DFT results

* monoclinic magnesium zirconium titanium oxide Mg2Zr3TiO10 (Cm, No. 8): r2SCAN volume 12.9 Å³ per atom